B for Si in plane 3 (site 2, with 2 Ge and 2 Si as neighbours) at a contact of amorphous Ti0.62(Si,Ge)0.38 on Si0.5Ge0.5, sample 1
functional: HSE06 + SOC
segregation energy relative to the bulk: -0.45 eV
ΔΦBn: 0.510 eV

O/Ni/Ni/Cu(111) at -1% strain
functional: the mean of r²SCAN and BEEF-vdW
remark: may be unconverged
ΔΦ at 1/4 ML: 0.93 eV

As-doped a-Co0.50Si0.50/Si contact sample 1 (dopant on Si site 2, layer 2, coordination: 1 Co + 4 Si)
functional: HSE06 + SOC
segregation energy relative to the bulk: -0.77 eV
ΔΦBn: -0.210 eV

oxygen on a monolayer of Rh on Ru on Os(0001) at +1.6% strain
functional: r²SCAN (our DFT code, free layers: 2, k points: 12, layers: 4, spin orbit: False)
Ead of O at 1/4 ML coverage: -2.17 eV
differential O adsorption energy from 1/4 to 1/2 ML: -1.54 eV

sample 4 of Si0.5Ge0.5 contacted by amorphous Ti0.33(Si,Ge)0.67 with the Si atom at site 1 of plane 5 (adjacent to 1 Ge and 3 Si) replaced by Al
functional: HSE06 + SOC
segregation energy relative to the bulk: -0.37 eV
ΔΦBn: 1.017 eV

(10-12) grain boundary in Ru with S substituted at the small-volume site
functional: r2SCAN
GB segregation energy E_seg per defect: -1.79 eV
excess volume Vex: 0.620 Å

Σ = 3 (112) boundary in elemental copper
functional: r2SCAN
grain boundary energy per unit area: 0.679 J/m2
excess volume Vex: 0.130 Å
resistance-area product: 0.105 fΩ m²

Ir Σ5(310) grain boundary with S at interstitial site 1
functional: r2SCAN
GB segregation energy E_seg per defect: -1.81 eV
grain boundary energy per unit area: 0.45 J/m2
excess volume Vex: 0.881 Å

a Σ9(221) grain boundary in Cu with O in hole 1 and S for its tight atom
functional: PET-MAD (a learned potential)
GB segregation energy E_seg per defect: -0.54 eV
excess volume Vex: 1.28 Å

Σ13(134) boundary in rhodium decorated with silicon at interstitial void 1
functional: r²SCAN (our DFT code, on a learned potential's structure, lead ang: 30, mesh ang: 28, transmission mesh ang: 130)
resistance-area product: 0.503 fΩ m²

Ga_Ge at the a-Ti0.33(Si,Ge)0.67/Si0.5Ge0.5 interface (layer 2, site 4, neighbors: 1 Ti + 3 Ge + 1 Si, sample 4)
functional: HSE06 + SOC
segregation energy relative to the bulk: -1.10 eV
ΔΦBn: 0.260 eV

(10-13) GB in Ru interstitially doped with C at positions 1 and 3
functional: r²SCAN (CP2K, on a learned potential's structure, mesh ang: 48, transmission mesh ang: 260)
resistance-area product: 0.617 fΩ m²

chlorine-substituted Σ5(310) grain boundary in iridium (roomy site)
functional: r²SCAN (VASP, on a learned potential's structure, cutoff ev: 450, mesh ang: 32)
GB segregation energy E_seg per defect: -2.67 eV

Σ13(510) grain boundary in Cu with substitutional S at the loose site
functional: r²SCAN (CP2K, on a learned potential's structure, mesh ang: 28, transmission mesh ang: 130)
resistance-area product: 0.556 fΩ m²

B for Si in plane 1 (site 2, with 1 Ti and 4 Si as neighbours) at a contact of amorphous Ti0.33Si0.67 on Si, sample 3
functional: r²SCAN (our DFT code, on VASP's structure)
segregation energy relative to the bulk: -0.45 eV
ΔΦBn: -0.02 eV

Σ5(210) grain boundary in Ir with Si at interstitial site 1 and B at interstitial site 2 (2-fold supercell)
functional: r²SCAN (VASP, on a learned potential's structure, cutoff ev: 450, mesh ang: 32)
GB segregation energy E_seg per defect: -1.31 eV

O2 on Pd(111) in the presence of 1/4 ML of O adatoms
functional: r²SCAN (our DFT code, free layers: 2, k points: 12, layers: 4)
O2 dissociation barrier height: 0.76 eV
dissociative chemisorption energy ΔE_diss of O2: -1.17 eV
electron work function prior to the arrival of O2: 5.79 eV

sample 12 of Si0.5Ge0.5 contacted by amorphous Ti0.50(Si,Ge)0.50 with the Si atom at site 2 of plane 2 (adjacent to 2 Ge and 2 Si) replaced by As
functional: HSE06 + SOC
segregation energy relative to the bulk: -0.82 eV
ΔΦBn: -0.660 eV

Se-doped a-Ti0.33(Si,Ge)0.67/Si0.5Ge0.5 contact (sample 4, dopant on Ge site 3 in plane 5, with 1 Ge and 3 Si neighbors)
functional: HSE06 + SOC
segregation energy relative to the bulk: -0.34 eV
ΔΦBn: -0.553 eV

Se for Si in the film (site 1, with 3 Hf and 3 Si as neighbours) at a contact of amorphous Hf0.50Si0.50 on Si, sample 4
functional: HSE06 + SOC
segregation energy relative to the bulk: -2.76 eV
ΔΦBn: 0.017 eV

O adsorbed on monolayer Pd on Ir/Ru(0001)
functional: the mean of r²SCAN and BEEF-vdW
Ead of O at 1/4 ML coverage: -0.83 eV
out-of-plane O vibration frequency at 1/4 monolayer: 457 cm-1
swap energy of the two topmost layers of the oxygen-covered surface: 0.15 eV per atom

aluminum dopant replacing silicon at film site 1, next to 2 Mo and 2 Si atoms, in sample 3 of an amorphous Mo0.33Si0.67 contact to silicon
functional: r2SCAN
excess volume introduced by the dopant: -1.38 Å3
residual energy (dopant removed): 0.040 eV
abs(ΔV) remaining after removal of the dopant: 1.4 Å3

insertion of Al(SiH3) into the H3Si–SiH2CH3 bond
functional: CCSD(T) at the basis limit
E(TS) − E(separated reactants) for insertion: 26.31 kJ mol⁻¹
energy change of the reaction: -122.40 kJ mol⁻¹

P-doped a-Ti0.50Si0.50/Si contact sample 7 (dopant on Si site 1, layer 2, coordination: 1 Ti + 4 Si)
functional: a tunnelling model on r²SCAN (VASP, relaxed)
decimal logarithm of the specific contact resistivity in ohm cm²: -9.33

Σ3(112) grain boundary in W with H at interstitial site 1 and substitutional Si at the loose site, in a 3-fold supercell
functional: r²SCAN (VASP, on a learned potential's structure, cutoff ev: 450, mesh ang: 32, semicore: True)
GB segregation energy E_seg per defect: -0.25 eV
grain boundary energy per unit area: 0.64 J/m2

As-doped a-Ti0.50Si0.50/Si contact sample 15 (dopant on Si site 4, layer 2, coordination: 1 Ti + 4 Si)
functional: HSE06 + SOC
segregation energy relative to the bulk: -0.57 eV
ΔΦBn: -0.320 eV

Σ11(113) grain boundary in rhodium with sulfur replacing the host atom at the most spacious site
functional: PET-MAD (a learned potential)
GB segregation energy E_seg per defect: -1.07 eV
grain boundary energy per unit area: -1.00 J/m2
excess volume Vex: 1.19 Å

Sn-doped a-Ti0.50Si0.50/Si contact sample 7 (dopant on Si site 1, layer 1, coordination: 3 Ti + 3 Si)
functional: r²SCAN (VASP, relaxed)
segregation energy relative to the bulk: -0.46 eV
ΔΦBn: -0.037 eV
excess volume introduced by the dopant: 8.12 Å3

oxygen adlayer formed by exposing Ta(110) to 100 langmuirs of O2 at 400 K
functional: the mean of r²SCAN and BEEF-vdW
remark: a saddle wasn't confirmed
differential adsorption energy of atomic oxygen at the coverage reached: -3.79 eV
integral adsorption energy per O atom: -4.52 eV

Mo Σ27(552) with a vacancy V_Mo at the loose GB site
functional: r2SCAN
GB segregation energy E_seg per defect: -0.292 eV
grain boundary energy per unit area: 3.465 J/m2
excess volume Vex: 0.680 Å

Σ7(123) grain boundary in Mo (structure 2) with C at interstitial site 1 and substitutional C at the compressed site
functional: HSE06 (VASP, on a learned potential's structure, coarse mesh)
GB segregation energy E_seg per defect: -2.00 eV

P in a void of the film (site 1, with 4 Ti, 2 Ge and 1 Si as neighbours) at a contact of amorphous Ti0.62(Si,Ge)0.38 on Si0.5Ge0.5, sample 4
functional: r2SCAN
excess volume introduced by the dopant: 6.78 Å3
residual energy (dopant removed): 0.00095 eV
abs(ΔV) remaining after removal of the dopant: 0.072 Å3